Calculated properties

## NSe$_2$O (P$\bar{1}$, no. 2), at 2 GPa
r²SCAN+D3(BJ) results
lowest optical phonon at the zone centre (negative if imaginary): 44.54 cm⁻¹

## SrNiSi (P4/nmm, no. 129)
GGA-PBEsol results
volume: 22.4 Å³ per atom

## vacancy-ordered double perovskite Cs2ZrBr6 (Fm-3m)
rVV10 results
shear modulus (Hill average): 8.00 GPa
Young's modulus (Hill average): 20.74 GPa
highest zone-centre vibration of the computed cell: 215.3 cm⁻¹
Poisson's ratio (Hill average): 0.296
longitudinal speed of sound in a polycrystal: 2.502 km/s
transverse speed of sound in a polycrystal: 1.346 km/s

## GaAl$_3$As$_2$PSb (Pm, no. 6), +0.5% biaxial strain in the (001) plane
HSE results
lowest optical phonon at the zone centre (negative if imaginary): 60.29 cm⁻¹